DFT results

With transition-state theory on ωB97M-V//r2SCAN+rVV10, we obtain for the reaction [C4H10O3P]* + Mo(cht)(CO)3 → [C4H10O3P]Mo(cht)(CO)2* + CO (Mo(cht)(CO)3 = tricarbonyl(cycloheptatriene)molybdenum) at a full inhibitor layer of butylphosphonic acid (bound by BuPO3H2 + OH* → PC4H10O3* + H2O; 3.4 per nm²) on a-SiO<sub>2</sub> with an OH site density of 4.1 sites/nm² (1.45 nm² cell, gas at 10 Pa) (remark: not checked against measurements; a spectator ligand has slipped on or left its metal; an unconfirmed saddle; one patch of a glass that a learned potential made; the separated products may be too high; the slab has a lower form; with estimated vibrations) a log10 of the site-normalized net reaction rate in s⁻¹ at 150 °C, with competing channels neglected of -11.0, a log10 of the site-normalized net reaction rate in s⁻¹ at 250 °C, with competing channels neglected of -9.1 and a log10 of the site-normalized net reaction rate in s⁻¹ at 350 °C, with competing channels neglected of -7.9.